Calculated properties

GW (G0W0 from HSE06) predicts that Ga2Al2TeSe5 (space group P1) has a calculated band gap of 2.43 eV. GGA-PBEsol predicts that a (1 0 0)-oriented Pt3Ni surface (space group I4/mmm) (5.7 Å film) has a calculated band gap of 0.00 eV. HSE predicts that a (1 1 0)-oriented Y3PdCu2 surface (space group P4/mmm) (4.9 Å film) has a calculated band gap of 0.00 eV. HSEsol gives MnCoAlB2 (space group Amm2) a calculated band gap of 0.00 eV. HSEsol gives a (11-20)-oriented ordered In0.4Al0.6P surface (space group R3m) (4.0 Å film) a calculated band gap of 2.79 eV. r²SCAN predicts that Nb2Ir3Co3 (space group Amm2) has a calculated band gap of 0.00 eV. Experiment gives Be2Ru (phase not stated) a band gap of 0 eV (a metal, no gap). LDA gives Be2Ru (space group P6_3/mmc) a calculated band gap of 0.00 eV. OFR2 predicts that BaSr2TiAl2O9 (space group P-3m1) has a calculated band gap of 0.00 eV.